With PBEsol, we obtain for Ge substituting for Bi in Cu2GaBi (P-6m2) (1 in 8) (remark: doubtful) an electronic density of states near the Fermi level (within about 0.4 eV) of 0.296 states/eV per atom.
Calculations on Sn incorporated on the Al sublattice (next to 8 Al, 3 Nb and 1 Ta) in TaNbAl₆ (C2/m) (substituted fraction x = 1/18) with r2SCAN yield an electronic density of states near the Fermi level (within about 0.4 eV) of 0.168 states/eV per atom.
Calculations on a neutral missing Ti atom in TiCrC₂ (R-3m) (28-atom host supercell) with r2SCAN yield an electronic density of states near the Fermi level (within about 0.4 eV) of 0.462 states/eV per atom.
With PBEsol, we obtain for Pd3In (Pm-3m) (remark: doubtful) an electronic density of states near the Fermi level (within about 0.4 eV) of 0.654 states/eV per atom.
With PBE, we obtain for W incorporated on the Nb sublattice in Ta₂NbN₃ (P-62m) (substituted fraction x = 1/6) an electronic density of states near the Fermi level (within about 0.4 eV) of 0.152 states/eV per atom.
Calculations on BaFe₂Al₉ (P6/mmm) with SCAN (remark: doubtful) yield an electronic density of states near the Fermi level (within about 0.4 eV) of 0.502 states/eV per atom.
Calculations on Hf₂TaNbWC₅ (Cm) with PBEsol yield an electronic density of states near the Fermi level (within about 0.4 eV) of 0.312 states/eV per atom and a mixing energy relative to Hf₂TaNb₂C₅ and Hf₂TaW₂C₅ in the C2/m structure of -4.222 meV atom⁻¹.
Calculations on Ti2TaNbCo12 (I4/mmm) with RPBE yield an electronic density of states near the Fermi level (within about 0.4 eV) of 1.319 states/eV per atom and a mixing energy relative to TiTaCo₆ and TiNbCo₆ in the P4/mmm structure of 0.105 meV atom⁻¹.
Calculations on VAlO₃ (R3c) with PBE (remark: doubtful) yield an electronic density of states near the Fermi level (within about 0.4 eV) of 0.550 states/eV per atom and a spin polarization around the Fermi energy of 100 %.
With optB88-vdW, we obtain for TaWS4 (P-6m2) an electronic density of states near the Fermi level (within about 0.4 eV) of 0.350 states/eV per atom.
Calculations on NiIn₂ (I4/mcm) with LDA yield an electronic density of states near the Fermi level (within about 0.4 eV) of 0.520 states/eV per atom.
With r2SCAN, we obtain for a neutral missing Hg atom in YHg (Pm-3m) (32-atom host supercell) an electronic density of states near the Fermi level (within about 0.4 eV) of 0.814 states/eV per atom.
Calculations on Te incorporated on the Se sublattice (site 1 of 6) in NbW₃S₂Se₆ (P3m1) (substituted fraction x = 1/18) with GFN1-xTB (tight binding) yield an electronic density of states near the Fermi level (within about 0.4 eV) of 0.367 states/eV per atom.
With PBE, we obtain for substitutional Mn in β-tin elemental silicon (substituted fraction x = 1/32) an electronic density of states near the Fermi level (within about 0.4 eV) of 0.382 states/eV per atom, a spin polarization around the Fermi energy of -7.78 %, a cell spin magnetic moment of 2.663 μB and a maximum site-projected spin moment of 2.675 μB.
Calculations on N incorporated on the B sublattice (site 3 of 3) in omega-tungsten diboride (x_N = 12.5%) with revTPSS yield an electronic density of states near the Fermi level (within about 0.4 eV) of 0.310 states/eV per atom.
With AM05, we obtain for rock-salt InSe (Fm-3m) an electronic density of states near the Fermi level (within about 0.4 eV) of 0.477 states/eV per atom.
With PBEsol, we obtain for Al incorporated on the Si sublattice (site 3 of 3) in TaSiC₂ (P3m1) (substituted fraction x = 1/9) an electronic density of states near the Fermi level (within about 0.4 eV) of 0.274 states/eV per atom.
Calculations on Te incorporated on the Sb sublattice (site 1 of 2) in In₃PSb₂ (P3m1) (substituted fraction x = 1/8) with r2SCAN yield an electronic density of states near the Fermi level (within about 0.4 eV) of 0.121 states/eV per atom.
Calculations on BaCu₂As₂ (I4/mmm) with LDA yield an electronic density of states near the Fermi level (within about 0.4 eV) of 0.439 states/eV per atom.
Calculations on a neutral missing W atom in W₂MoN₃ (P-6m2) (24-atom host supercell) with PBEsol yield an electronic density of states near the Fermi level (within about 0.4 eV) of 0.442 states/eV per atom.
With AM05, we obtain for a neutral missing Si atom (site 2 of 2) in Nb₂Si₃C₅ (Cm) (30-atom host supercell) an electronic density of states near the Fermi level (within about 0.4 eV) of 0.306 states/eV per atom.
Calculations on a neutral missing W atom (next to 4 Ta and 4 W) in D03 TaW₃ (32-atom host supercell) with PBE yield an electronic density of states near the Fermi level (within about 0.4 eV) of 0.524 states/eV per atom.
With LDA, we obtain for PdPt₅Ge₃ (Amm2) an electronic density of states near the Fermi level (within about 0.4 eV) of 0.221 states/eV per atom and a mixing energy relative to Pd₂Ge and Pt₂Ge in the P-62m structure of -0.474 meV atom⁻¹.
With r2SCAN, we obtain for neutral antisite Pd on the Ru sublattice in RuPdSi₄ (R-3m) (24-atom host supercell) an electronic density of states near the Fermi level (within about 0.4 eV) of 0.243 states/eV per atom.
With WC, we obtain for elemental selenium (Pm-3m) an electronic density of states near the Fermi level (within about 0.4 eV) of 0.505 states/eV per atom.
Calculations on Nb incorporated on the vanadium sublattice (14-fold site) in V₅B₂Si T2 phase (x_Nb = 5%) with vdW-DF2 yield an electronic density of states near the Fermi level (within about 0.4 eV) of 0.506 states/eV per atom.
Calculations on Bi incorporated on the Ge sublattice in A15 triniobium germanide (x_Bi = 12.5%) with PBEsol (remark: doubtful) yield an electronic density of states near the Fermi level (within about 0.4 eV) of 0.958 states/eV per atom.
With PBEsol, we obtain for PdPt₃Si₄ (Amm2) an electronic density of states near the Fermi level (within about 0.4 eV) of 0.171 states/eV per atom.
With PBEsol, we obtain for Ta₂NbVN₄ (P3m1) an electronic density of states near the Fermi level (within about 0.4 eV) of 0.283 states/eV per atom.
With GFN1-xTB (tight binding), we obtain for TiMoS2Se2 (P3m1) (remark: doubtful: it relaxed to a cell whose proportions differ from the given one's by over 8%) an electronic density of states near the Fermi level (within about 0.4 eV) of 0.451 states/eV per atom.
Calculations on neutral antisite Zr on the Ti sublattice in ZrTiC₂ (P4/mmm) (32-atom host supercell) with r2SCAN yield an electronic density of states near the Fermi level (within about 0.4 eV) of 0.139 states/eV per atom.
With MS2, we obtain for VW₂NbO₈ (Pmmm) (remark: doubtful) an electronic density of states near the Fermi level (within about 0.4 eV) of 0.508 states/eV per atom.